DFT results

[HSE] SiO2/4H-SiC(0001) interface with V on the Si site, 1.74×10¹⁴ cm⁻² (remark: an idealized interface; this method failed its lab check): segregation energy (from the interior of 4H-SiC) = -0.84 eV, potential step from the dopant (rise of SiO2's bands against SiC's) = -0.17 eV
[r²SCAN] Te impurity on the Si site at the interface between C54-phase TiSi2(010) and Si(001), 0.67×10¹⁴ cm⁻² (remark: a nearly equal site gives another shift; the contact is strongly strained; an idealized interface; this method failed its lab check): segregation energy (from the interior of Si) = -2.04 eV, segregation energy (from the interior of C54-TiSi2) = -0.68 eV
[r²SCAN] N_Ge or N_Si at the Ge/Si0.25Ge0.75(001) heterointerface, 1.59×10¹⁴ cm⁻² (remark: another sort of site lies lower; the alloy is an ordered stand-in): segregation energy (from the interior of Si0.25Ge0.75) = -0.01 eV, segregation energy (from the interior of Ge) = -0.17 eV, partition energy (inside Ge less inside Si0.25Ge0.75) = 0.16 eV
[HSE] Cu as an interstitial at the interface of C54-TiSi2(111) on Si(001), 1.12×10¹⁴ per cm² (remark: another sort of site lies lower; an idealized interface; the same calculation in r2SCAN failed its lab check): segregation energy (from the interior of Si) = -1.67 eV, segregation energy (from the interior of C54-TiSi2) = -1.96 eV, partition energy (inside C54-TiSi2 less inside Si) = 0.29 eV, shift of the electron barrier (doped less clean) = 0.09 eV